Calculated properties

## indium gallium oxide (amorphous, 3 In per 1 Ga), 54 In atoms, no defects, quench #1
r²SCAN results
remark: not checked against measurements; a learned potential made the glass
standard deviation over atoms of the initial-state In 1s shift: 0.31 eV
lowest initial-state In 1s binding-energy shift (relative to their mean): -0.62 eV
highest initial-state In 1s binding-energy shift (relative to their mean): 0.77 eV

## low-density amorphous InGaZnO4 (5.53 g/cm³), 24 In atoms, no defects, quench #8
r²SCAN results
remark: not checked against measurements; a learned potential made the glass
standard deviation over atoms of the initial-state In 1s shift: 0.31 eV
lowest initial-state In 1s binding-energy shift (relative to their mean): -0.69 eV
highest initial-state In 1s binding-energy shift (relative to their mean): 0.53 eV

## amorphous In-Ga-Zn-O (In:Ga:Zn = 2:2:1), 28 In atoms, no defects, quench #3
r²SCAN results
remark: not checked against measurements; a learned potential made the glass
standard deviation over atoms of the initial-state In 1s shift: 0.28 eV
lowest initial-state In 1s binding-energy shift (relative to their mean): -0.56 eV
highest initial-state In 1s binding-energy shift (relative to their mean): 0.54 eV

## indium zinc oxide (amorphous, 1 In per 2 Zn), 24 In atoms, no defects, quench #1
r²SCAN results
remark: not checked against measurements; a learned potential made the glass
standard deviation over atoms of the initial-state In 1s shift: 0.22 eV
lowest initial-state In 1s binding-energy shift (relative to their mean): -0.38 eV
highest initial-state In 1s binding-energy shift (relative to their mean): 0.43 eV

## amorphous In-Ga-Zn-O (In:Ga:Zn = 1:3:2), 12 In atoms, no defects, quench #5
r²SCAN results
remark: not checked against measurements; a learned potential made the glass
standard deviation over atoms of the initial-state In 1s shift: 0.26 eV
lowest initial-state In 1s binding-energy shift (relative to their mean): -0.41 eV
highest initial-state In 1s binding-energy shift (relative to their mean): 0.43 eV